At the HSE06 on r2SCAN geometries level, an O atom (bonded to 1 In, 1 Ga and 2 Zn; 2.83 Å from the defect) at an O vacancy holding two H (charge 0; as two H on metals; the missing O was bonded to 2 In and 2 Zn; nearest metals Zn at 1.8 Å, Zn at 2.0 Å, In at 2.2 Å, Ga at 3.4 Å and Ga at 3.5 Å) in a-InGaZnO4 (cooling rate 270 K/ps) (remark: such values missed their lab check; a learned potential made the glass; includes a lasting rearrangement of the glass) shows a ¹⁷O quadrupolar coupling constant C_Q of 1.23 MHz.